Simulation summary

amorphous phase of GeSe, reaction Ge-Se + H2 → Ge-H + H-Se of one molecule with one Ge-Se bond, at one 2.38 Å bond picked as typical, with the attacked Ge bonded to 2 Se and 2 Ge, and the leaving Se to 2 Ge at an angle of 105° to the bond, before the molecule comes by r²SCAN+rVV10 (remark: a learned potential made the glass) => Bader charge on Ge at the site of attack 0.46 e, QTAIM charge of the leaving Se atom -0.56 e